Simulation summary

SevenNet-0 (machine-learned potential) gives MgBeZn2S4 (space group P3m1) an elastic stiffness constant C44 of 22.10 GPa, a Hill-averaged Poisson ratio of 0.323, a polycrystalline longitudinal sound velocity of 5.744 km s⁻¹, a speed of sound (shear waves, polycrystal) of 2.934 km s⁻¹ and a Debye temperature from elastic constants of 363.4 K.

PBEsol predicts that cubic SrGa₂O₄ (space group Fd-3m) has an elastic stiffness constant C44 of 59.64 GPa and a Hill-averaged Poisson ratio of 0.413.

MACE-MPA-0 (machine-learned potential) gives tetragonal Ta₈Si₃Ge (space group P422) an elastic stiffness constant C44 of 108.0 GPa, a Hill-averaged Poisson ratio of 0.318, a polycrystalline longitudinal sound velocity of 5.264 km s⁻¹, a speed of sound (shear waves, polycrystal) of 2.718 km s⁻¹ and a Debye temperature from elastic constants of 356.9 K.

SevenNet-0 (machine-learned potential) predicts that NaCaLuF6 (space group P3) has an elastic stiffness constant C44 of 45.09 GPa, a Hill-averaged Poisson ratio of 0.277, a polycrystalline longitudinal sound velocity of 5.153 km s⁻¹, a speed of sound (shear waves, polycrystal) of 2.861 km s⁻¹ and a Debye temperature from elastic constants of 411.9 K.